4 layers of GaSe stacked AbbA CaaC AccA CaaC (anion sites in capitals), sites lettered from the bottom, anions in capitals / HSE06 on r²SCAN+rVV10 geometries (remark: not checked against measurements) / layer-projected weight of the conduction band minimum (CBM) on layer 1 from the bottom 18 % / layer-projected weight of the conduction band minimum (CBM) on layer 2 from the bottom 31 % / layer-projected weight of the conduction band minimum (CBM) on layer 3 from the bottom 32 % / layer-projected weight of the conduction band minimum (CBM) on layer 4 from the bottom 20 %